Simulation summary

interstitial H near the interface of HfO2 on Si(001), 0.6 Å into the amorphous HfO2 from interface 2, the lower (001) face of Si against HfO2, bonded to 1 O at charge +1, bonded to 1 Si at charge -1 | HSE06 (remark: one site in one model; one charge is only metastable; this method missed its lab check; includes rebonding) | mass-weighted displacement ΔQ between charge states +1 and 0: 6.7 amu^½ Å
the reaction HCHO* → HCO* + H* on Ru(0001) precovered with 11.8 F per nm², 1.02 nm² cell | r²SCAN+rVV10//rev-vdW-DF2 (remark: not checked against measurements) | ΔE_rxn (species adsorbed separately): 0.83 eV
Si(100)-(2×1), with one H on each dimer atom, band of the symmetric C-H stretch of CH3 bonded to N (2 modes per cell) at the reacting site after the step Si-H* + Mo(NtBu)2(NMe2)2 → Si-Mo(NtBu)2(NMe2)* + HNMe2, 1.2 nm² cell | PBEsol (remark: the product may have lower forms) | harmonic vibrational frequency (intensity-weighted average): 2887 1/cm
tetragonal GeO2, molybdenum-on-germanium substitution, charge +1, spin 1/2, about D2h symmetry, nucleus: Ge with 6 O at 1.85 to 1.92 Å, 2.94 Å from the atom with the most spin, mean of 2 alike | DD-PBE0 on HSE06 geometries | Voronoi spin population of the atom: 0.016 electrons
bare RuAl(110), C atom (bonded to 2 H and C, and to Ru of the surface) of intact adsorbed (2,4-dimethylpentadienyl)(ethylcyclopentadienyl)ruthenium, coverage 1.00 per nm² | r²SCAN+rVV10 (remark: partly dissociated, with a bond stretched by over 18%) | min. C-H bond distance: 1.08 Å | d_max(C–H): 1.09 Å | interatomic distance between bonded C atoms: 1.43 Å | bond length between adsorbate C and surface Ru: 2.30 Å | height relative to the topmost heavy atom of the surface before adsorption: 2.2 Å
bixbyite-structure In2O3(111) fluorinated to 3.4 F per nm², reaction In(CH3COO)2* + F* → In vacancy + InF(CH3COO)2(g) at a top In atom (originally bonded to 3 O and 3 F), surface area of 1.78 nm² per cell | r²SCAN+rVV10 (remark: not checked against measurements; a state may be metastable) | energy to desorb the etch product: 5.75 eV
zinc-blende SiGe in F-43m, B on Ge's site next to Sb on Si's site, an ordered alloy, charge 0, C3v symmetry, local vibrational mode: the 3rd highest of 3, 2-fold degenerate, in a phonon gap | r2SCAN | normalised kinetic energy distribution (KED) weight of the Ge atom contributing 3rd most to the mode out of 3 nearby: 0.04
solid Co(C9H18N)4 (C9H18N has SMILES CC(C)(C)C(=[N-])C(C)(C)C), molecular crystal, space group P-1, 2 formula units per primitive cell | rev-vdW-DF2 | Co-N bond length (avg.): 1.784 Å | smallest intermolecular H–H separation: 2.12 Å | smallest intermolecular C–C separation: 3.46 Å | shortest C···H contact between neighbouring molecules: 2.92 Å
reaction chd* → cyclo[CH2CHCHCHCHCH]* + H* on Mo(110) precovered with 10.7 CO per nm², 1.12 nm² cell, chd: 1,3-cyclohexadiene | harmonic transition-state theory on RPBE//rev-vdW-DF2 (remark: any barrier to entering the layer is left out; may be too fast, as any rise to the separated fragments isn't counted) | log10 of the reactive sticking coefficient at 300 °C, neglecting site blocking by the layer: -36.6
GaAs, silicon interstitial defect, minimum-energy geometry along the jump path | HSE06 (remark: a rival form or path lies close; the same calculation in r2SCAN missed its lab check) | lowest eigenvalue of the elastic dipole tensor in charge state 0 (positive for lattice expansion): 6.9 eV | middle principal value of the elastic dipole tensor Pij at q = 0 (positive = expands the crystal): 9.0 eV | largest eigenvalue of the defect force-dipole tensor at charge 0 (positive when the defect expands the lattice): 19.8 eV
Si/Ce co-substituted ZrO2 (monoclinic, P21/c) with cation fractions of 3.12% and 3.12%, respectively, relaxed lattice parameters and positions (zero stress), one Zr30SiCeO64 SQS, no configurational averaging | PBEsol (remark: not checked against measurements) | pseudocubic lattice parameter, shortest axis: 5.158 Å | intermediate pseudocubic lattice constant: 5.183 Å | longest pseudocubic lattice parameter: 5.341 Å
bare (111)-oriented silver surface, ordered monolayer of the phosphonic acid C6H7O3P (R-PO(OH)2 → RPO3H* + ½ H2, R = phenyl), 3.47 × 10¹⁴ molecules/cm², 1 per cell | optB88-vdW on rev-vdW-DF2 geometries (remark: not checked against measurements; noisy by about 0.05 eV) | bare-surface work function Φ0: 4.82 eV
transition state of the gas-phase ligand exchange Ti(CH3)Cl3 + SiH3N(CH3)2 → Ti(N(CH3)2)(CH3)Cl2 + SiH3Cl, via the spin-singlet route | ωB97X-D3(BJ) | Ti-Cl distance (breaking bond): 2.63 Å | MBO(Ti–Cl) for the breaking bond: 0.41 | Si-N distance (breaking bond): 2.29 Å | MBO(Si–N) for the breaking bond: 0.33 | incipient Ti–N bond distance: 1.95 Å | MBO of the forming Ti–N bond: 0.83
interstitial hydrogen in amorphous indium gallium zinc oxide (In:Ga:Zn = 10:1:1), model 2 (177 atoms/cell) | HSE06 + transition-state theory with r²SCAN prefactors (remark: a learned potential made the glass; the activation energy is too high, to judge by measurements) | log10 diffusion coefficient (cm²/s) of the defect with charge +1 at T = 100 °C: -19.6 | log10 diffusion coefficient (cm²/s) of the defect with charge +1 at T = 200 °C: -15.7 | log10 diffusion coefficient (cm²/s) of the defect with charge +1 at T = 300 °C: -13.2 | log10 diffusion coefficient (cm²/s) of the defect with charge +1 at T = 400 °C: -11.4
the aqueous oxidation of the Ge-Ge bond of Ge(OH)3-GeH3 (a cluster model of germanium) by H2O2 with HCl, 3 further explicit waters, etchant at 1 mol/L, its parts already together, multistep oxidation | ωB97M-V/C-PCM//B3LYP-D4 (remark: this method missed its lab check) | Gibbs free energy of association of the separated reactants into the reactant complex at 25 °C: 8.7 kJ/mol | free energy of activation for step 1 (Ge-Ge bond rupture with Ge-Cl bond formation) relative to the separate reactants at 25 °C: 41.4 kJ/mol | Gibbs free energy of the intermediate (bond cleaved, nothing in its place) relative to the separated reactants at 25 °C: 23.5 kJ/mol | Gibbs energy of the second transition state relative to the separated reactants (2 Ge-O bonds form, Ge-Cl breaks and O-O breaks, 25 °C): 102.5 kJ/mol | ΔG of the product complex vs. separated reactants (25 °C): -367.4 kJ/mol
amorphous gallium zinc oxide with an atomic Ga:Zn ratio of 2:1, O atom (bonded to 2 Ga and 2 Zn; to 2 Ga and 1 Zn without the defect; 2.60 Å from the defect) at an O vacancy holding one H (charge -1; as H on metal; the missing O was bonded to 2 Ga and 1 Zn; nearest metals Ga at 1.4 Å, Zn at 1.8 Å, Ga at 2.2 Å, Ga at 3.1 Å and Ga at 3.2 Å) | r2SCAN (remark: such values missed their lab check; a learned potential made the glass; metals trap two of the electrons) | C_Q (e²qQ/h) of ¹⁷O: 3.37 MHz | electric field gradient asymmetry parameter: 0.53
amorphous In-Ga-Zn oxide (In:Ga:Zn = 2:3:1), In atom (bonded to 6 O; 3.70 Å from the defect) at an O vacancy holding two H (charge +2; as one H on metal and a hydroxyl; the missing O was bonded to 1 In and 2 Ga; nearest metals Ga at 1.9 Å, In at 2.1 Å, Ga at 2.5 Å, In at 3.1 Å and Ga at 3.5 Å) | HSE06 on r²SCAN geometries (remark: such values missed their lab check, which had only other elements; a learned potential made the glass) | indium-115 quadrupolar coupling C_Q: 253 MHz
non-crystalline HfAl2O5, one N2 molecule | transition-state theory on r²SCAN+rVV10 (remark: not checked against measurements; a learned potential made the glass; for the intact gas, which may also react with the glass; uncertain by an order of magnitude or more; a real film may be far more permeable; in some cells the gas is partly an ion, which semilocal DFT favours, or one of the path's saddles is unconfirmed, so the barrier may be too low, or a lower path may be missing, or the gas reacts beyond the saddle) | log10 of the permeation coefficient in mol/(m·s·Pa) (low-pressure limit, 25 °C, median of 5 cells): -95.4 | log10 of the permeation coefficient in mol/(m·s·Pa) (low-pressure limit, 200 °C, median of 5 cells): -66.1 | log10 of the permeation coefficient in mol/(m·s·Pa) (low-pressure limit, 400 °C, median of 5 cells): -51.2
rhombohedral LaAlO3, hafnium-on-aluminum substitution complexed with a lanthanum vacancy defect, charge -2, atom: O with 2 Al at 1.87 to 1.88 Å and 3 La at 2.59 to 2.66 Å, 2.7 Å from the defect | HSE06 ΔSCF on r²SCAN geometries (remark: such values missed their lab check) | O 1s core-level binding energy shift from the defect-free crystal: -0.53 eV
ligand redistribution WH(CH3)5(g) + SiH4(g) → WH2(CH3)4(g) + SiH3CH3(g) | PW6B95-D3(BJ)//ωB97X-D3(BJ) (remark: not checked against measurements) | heat of reaction ΔH at 298 K: -47.4 kJ/mol
gaseous TiC10H27N3Si in the saturated vapor over solid Ti2(C6H15NSi)2(NMe2)4 (C6H15NSi has SMILES CC[Si]([N-2])(CC)CC), molecular crystal, space group P21/c, Z = 2 in the primitive cell | PBE0-D4//rev-vdW-DF2 (remark: the same calculation in rev-vdW-DF2 missed its lab check on differences between like compounds; melting and decomposition are ignored; this method overstates metal-organics' vapor pressures, on average over tenfold) | yi at T_sat(1 Torr): 8.5e-19
H3O⁺-assisted cleavage of the Y–O bond by HF in water for the Y(OH)F(H2O)-OY(OH)2(H2O) cluster model of Y2O3, 3 extra explicit H2O, [etchant] = 1 M (pre-associated), not the lowest path found, metal first coordinates the incoming group | r²SCAN-D4/SMD//B3LYP-D4 (remark: this method missed its lab check; the metal has fewer neighbors than in many solids, so may react far more easily than its film; the metal may hold too few waters; ωB97M-V's barriers on metals are below measured ones; forms with a further bridge, which can be much lower, were left out) | ΔG‡(25 °C, largest rise from reactants or any earlier minimum): 51.1 kJ/mol
α-cristobalite SiO2(101) surface with 4.9 single silanol groups per nm², band of the skeletal bend at N bonded to two C and Si (mixed with the rock of CH3 bonded to C; one mode per cell) at the reacting site after the step O-SiMe3* + SiH2(NEt2)2 → O-SiH2(NEt2)* + SiMe3(NEt2) (earlier: SiMe3(NMe2) binds at O-H and loses NMe2 as HNMe2), in-plane cell area of 1.6 nm² | PBEsol (remark: such values missed their lab check in r2SCAN+rVV10; the product may have lower forms; less sure, as it couples to atoms that were held) | vibrational frequency in the harmonic approximation: 486 1/cm
the gas-phase ligand exchange HfHI3 + BH3 → HfH2I2 + BH2I | r²SCAN-D4//ωB97X-D3(BJ) (remark: not checked against measurements) | heat of reaction ΔH at 298 K: 123.7 kJ/mol